{"formula": "TaNbN", "sg": "P-3m1, No. 164", "xc": "LDA", "near-Fermi-level density of states (DOS, window half-width ≈ 0.4 eV) [states/eV per atom]": 0.435}
{"formula": "(110) Ti4WRu3 surface", "sg": "P4/mmm, No. 123", "case": "10.8 Å thick film", "xc": "r2SCAN", "surface energy per unit area [J m-2]": 2.84}
{"formula": "KInH", "sg": "R-3m, No. 166", "case": "neutral indium-site vacancy, 24-atom simulation cell, with respect to the elemental phases", "xc": "PBEsol", "energy of formation [eV]": 1.74}
{"formula": "wurtzite CdS", "case": "lutetium replacing cadmium, site fraction 1/18", "xc": "r2SCAN", "a [Å]": 4.185, "c-axis lattice parameter [Å]": 6.810, "mean dopant–neighbour distance over the 4 closest atoms [Å]": 2.555, "ΔV_atom/V_atom [%]": 1.662}
{"formula": "(100) La3Ni2Ge2 surface", "sg": "Immm, No. 71", "case": "10.6 Å thick film", "xc": "PBEsol", "near-Fermi-level density of states (DOS, window half-width ≈ 0.2 eV) [states/eV per atom]": 0.820}
{"formula": "Sc6Se5S", "sg": "C2/m, No. 12", "xc": "PBEsol", "mean atomic volume [A^3/atom]": 19.3}
{"formula": "CsLaTe2", "sg": "R-3m", "case": "neutral La vacancy, 28-atom cell", "xc": "LDA", "remark": "doubtful: the moment doesn't fit the electron count, so bands are partly filled on this k-mesh", "net μ_spin per cell [μ_B]": 2.518, "maximum local spin moment [μ_B]": 0.220}
{"formula": "Zr5C3N2", "sg": "R-3m", "case": "neutral Zr vacancy (site 2 of 3), 40-atom cell, from the pure elements", "xc": "OFR2", "remark": "doubtful: it includes the strain energy of another functional's geometry", "energy of formation [eV]": 5.96}
{"formula": "Zr3NbC4", "sg": "Cmmm, No. 65", "xc": "r²SCAN+SOC", "near-Fermi-level density of states (DOS, window half-width ≈ 0.4 eV) [states/eV per atom]": 0.231}
{"formula": "BaCa2Au2", "sg": "I4/mmm, No. 139", "case": "cadmium replacing gold, site fraction 1/10", "xc": "r2SCAN", "substitutional energy [eV]": 1.16}
{"formula": "GdSiO", "sg": "C2/m, No. 12", "case": "neutral oxygen self-interstitial, 24-atom host supercell", "xc": "PBEsol", "maximum host-atom displacement [Å]": 2.483}
{"formula": "(110) Ru2CoNi2Al5 surface", "sg": "P4mm, No. 99", "case": "6.2 Å thick film", "xc": "r2SCAN", "near-Fermi-level density of states (DOS, window half-width ≈ 0.2 eV) [states/eV per atom]": 0.491}
{"formula": "(100) PuOF surface", "sg": "P4/nmm, No. 129", "case": "9.8 Å thick film", "xc": "PBEsol", "remark": "doubtful", "near-Fermi-level density of states (DOS, window half-width ≈ 0.2 eV) [states/eV per atom]": 1.595, "spin polarization near EF [%]": 100}
{"formula": "Sr3Ag9Zn2", "sg": "Immm, No. 71", "xc": "PBEsol", "bulk modulus [GPa]": 63}
{"formula": "CsKNiCl5", "sg": "Imm2, No. 44", "xc": "r²SCAN+rVV10", "net spin moment [μB/atom]": 0.12}
{"formula": "Cs4Tl4Te4SeS", "sg": "P-1, No. 2", "xc": "PBEsol", "mean atomic volume [A^3/atom]": 41.2}
{"formula": "TiW2Mn", "sg": "P4/nmm", "case": "(100) surface, 8.6 Å film", "xc": "v2-sregTM", "work function φ [eV]": 4.77}
{"formula": "AuAl", "sg": "Pnma", "case": "Fe substituting for Au, 6.25% Fe", "xc": "AM05", "near-Fermi-level density of states (DOS, window half-width ≈ 0.4 eV) [states/eV per atom]": 0.281, "spin polarization near EF [%]": -16.74, "maximum local spin moment [μ_B]": 1.515}
{"formula": "Y2GeO5", "sg": "C2/c, No. 15", "case": "carbon replacing oxygen (site 5 of 5), site fraction 1/20", "xc": "HSE06", "substitutional energy [eV]": 8.38}
{"formula": "MoSi2-type Ti2Pd", "sg": "I4/mmm, No. 139", "case": "indium replacing titanium, site fraction 1/18", "xc": "PBEsol", "near-Fermi-level density of states (DOS, window half-width ≈ 0.4 eV) [states/eV per atom]": 0.835}
{"formula": "vacancy-ordered double perovskite Rb2PtCl6", "case": "cesium replacing rubidium, site fraction 1/8", "xc": "evGW0@r²SCAN", "theoretical max. energy gap near EF [eV]": 4.848, "theoretical E_gap (HOMO-LUMO) [eV]": 4.848}
{"formula": "Sc5ZrAg4", "sg": "P4/mmm, No. 123", "xc": "r2SCAN", "near-Fermi-level density of states (DOS, window half-width ≈ 0.4 eV) [states/eV per atom]": 0.954}
{"formula": "(110) MoCo2Al surface", "sg": "Fm-3m, No. 225", "case": "10.3 Å thick film", "xc": "r2SCAN", "net spin moment [μB/atom]": 0.51}
{"formula": "In4NAs3", "sg": "Amm2", "case": "P substituting for As (site 1 of 2), 1 in 12", "xc": "r²SCAN+rVV10", "remark": "doubtful: it includes the strain energy of another functional's geometry", "substitutional energy [eV]": -0.04}